First-principles data

Crystal & Space group & Case & Functional & Remark & Work function [eV] & expt. \\
\hline
cubic ZrPd$_{2}$In & #225 & (1 1 0)-oriented surface, 9.2 Å slab & HSE06 & - & 3.86 & - \\
cubic ZrCu$_{2}$Ga & #225 & (1 1 0)-oriented surface, 4.3 Å slab & HISS & - & 4.09 & - \\
tetragonal ScRu$_{4}$Sn$_{6}$ & #121 & (0 0 1)-oriented surface, 14.6 Å slab & r2SCAN & - & 4.74 & - \\
tetragonal Zr$_{4}$NiCu & #124 & (1 0 1)-oriented surface, 6.0 Å slab & HSE06 & - & 3.48 & - \\
MgPd5Zn2 & I4/mmm & (100) surface, 8.2 Å film & r2SCAN & - & 4.47 & - \\
PtAu4Cu5 & P4/mmm & (110) surface, 7.9 Å film & HSE06 & - & 4.79 & - \\
tetragonal Tb$_{2}$BiO$_{2}$ & #139 & (1 0 1)-oriented surface, 3.7 Å slab & PBEsol & - & 3.47 & - \\
tetragonal Sr$_{4}$Zn & #87 & (1 0 1)-oriented surface, 11.2 Å slab & r2SCAN & - & 2.49 & - \\
tetragonal TaAu$_{2}$Cu & #99 & (1 1 0)-oriented surface, 8.1 Å slab & PBEsol & - & 4.71 & - \\
tetragonal NbAlC & #129 & (1 1 0)-oriented surface, 8.9 Å slab & r²SCAN+rVV10 & - & 3.80 & - \\
monoclinic Co$_{2}$PtNi$_{8}$ & #12 & (0 0 1)-oriented surface, 5.4 Å slab & BEEF-vdW & - & 4.53 & - \\
AgCu7 & P4/mmm & (110) surface, 3.7 Å film & LDA & - & 4.88 & - \\
monoclinic Zr$_{2}$TiTe$_{6}$ & #12 & isolated sheet, 1L & rVV10 & - & 5.00 & - \\
trigonal ScAu$_{2}$AgGa$_{2}$ & #164 & (11$\bar{2}$0)-oriented surface, 4.4 Å slab & LDA & - & 4.69 & - \\
beta-platinic oxide & #58 & (0 0 1)-oriented surface, 6.3 Å slab & TASK & - & 5.37 & - \\
In8Sn & I4/mmm & (110) surface, 20.4 Å film & PBEsol & - & 4.07 & - \\
rhombohedral Sc$_{4}$IrCu$_{2}$Zn & #166 & (10$\bar{1}$0)-oriented surface, 4.0 Å slab & rev-vdW-DF2 & - & 3.28 & - \\
tetragonal MoNiAu$_{2}$ & #99 & (1 1 0)-oriented surface, 3.9 Å slab & r2SCAN & - & 4.79 & - \\
cubic elemental iron (Fe) & #225 & (1 1 1)-oriented surface, 11.8 Å slab & rMS-RPBEl & doubtful & 4.42 & Fe (bcc, Im-3m): work function 4.81 eV (single crystal, (111) face, photoemission) \\
TiVCoAl & - & film, in (110) orientation,, around 8 Å in thickness & BEEF-vdW & - & 4.54 & - \\
monoclinic PdAgS$_{4}$ & #13 & (0 1 0)-oriented surface, 7.7 Å slab & PBEsol & - & 5.16 & - \\
tetragonal RuRh$_{2}$ & #139 & (0 0 1)-oriented surface, 11.3 Å slab & r2SCAN & - & 4.74 & - \\
Ti3Co2Au3 & P-62m & (10-10) surface, 17.6 Å film & HSEsol & - & 4.07 & - \\
hexagonal IrAl$_{3}$ & #194 & (0001)-oriented surface, 11.6 Å slab & r²SCAN+rVV10 & - & 3.74 & - \\